First-principles data

formula; space group; functional; result
Ir3ZnIn2; P4/mmm; r2SCAN; "In 5p PDOS per atom integrated over occupied states 2.2; band center ε_5p − EF of occupied In states -4.72 eV"
NiPt₂Sn₄; C2/m; r2SCAN; "Sn 5p PDOS per atom integrated over occupied states 2.5; band center ε_5p − EF of occupied Sn states -3.36 eV"
YRu₂Ga₃; Cmcm; r2SCAN; "Ga 4p PDOS per atom integrated over occupied states 2.1; band center ε_4p − EF of occupied Ga states -3.27 eV"
C₁₂H₁₃Cl₃O; P2₁; r2SCAN+rVV10; "Cl 3p PDOS per atom integrated over occupied states 5.1; occupied Cl 3p band center relative to the valence band maximum -1.96 eV"
RuNb₃(PO₄)₆; R3; r2SCAN; "O 2p PDOS per atom integrated over occupied states 5.0; occupied O 2p band center relative to the valence band maximum -5.52 eV"
SrYCu₂; P4/mmm; r2SCAN; "Y 4d PDOS per atom integrated over occupied states 2.5; band center ε_4d − EF of occupied Y states -1.93 eV; Cu 3d PDOS per atom integrated over occupied states 9.8; band center ε_3d − EF of occupied Cu states -3.02 eV"
LaFeAl₃; Pm3̄m; r2SCAN; "Al 3p PDOS per atom integrated over occupied states 1.9; band center ε_3p − EF of occupied Al states -2.99 eV"
Sc4AuSnO; Cmcm; r2SCAN; "Sn 5p PDOS per atom integrated over occupied states 3.5; band center ε_5p − EF of occupied Sn states -2.29 eV; O 2p PDOS per atom integrated over occupied states 4.9; band center ε_2p − EF of occupied O states -6.49 eV"
Zn4MnOS4; Cm; r2SCAN; "S 3p PDOS per atom integrated over occupied states 5.2; occupied S 3p band center relative to the valence band maximum -2.80 eV"
Ni₈SiAs₂; C2/m; r2SCAN; "Ni 3d PDOS per atom integrated over occupied states 8.9; band center ε_3d − EF of occupied Ni states -1.96 eV; Si 3p PDOS per atom integrated over occupied states 3.2; band center ε_3p − EF of occupied Si states -4.78 eV; As 4s PDOS per atom integrated over occupied states 1.6; band center ε_4s − EF of occupied As states -12.85 eV"
Pa2Np2S7; Cm; r2SCAN; "S 3p PDOS per atom integrated over occupied states 4.4; occupied S 3p band center relative to the valence band maximum -3.65 eV"
Sc2Nb4Sn3C3; C2/c; r2SCAN; "Sc 3d PDOS per atom integrated over occupied states 1.9; band center ε_3d − EF of occupied Sc states -2.69 eV; Nb 4d PDOS per atom integrated over occupied states 4.1; band center ε_4d − EF of occupied Nb states -3.15 eV; Sn 5s PDOS per atom integrated over occupied states 1.4; band center ε_5s − EF of occupied Sn states -7.82 eV"